Calculated properties

Within PBEsol, diffusion of the pair of substitutional Al and a vacancy on Si sites along the Σ3 (111)[1-10] symmetric tilt grain boundary in fluorite NiSi2 (remark: not checked against measurements) is found to have a defect segregation energy, E_seg, from the NiSi₂ bulk to the boundary (negative for attraction) of 1.19 eV. Within r2SCAN, diffusion of the pair of substitutional B and a vacancy on Si sites along the coincidence interface of Si-terminated NiSi2(111) with O-terminated α-quartz SiO2(0001) (matched at 7:4 surface cells, rotated by 19.1°, SiO2 strained by 2.4% and 2.4%) (remark: this method missed its lab check; an idealized interface) is found to have a defect segregation energy, E_seg, from the NiSi₂ bulk to the boundary (negative for attraction) of -0.41 eV.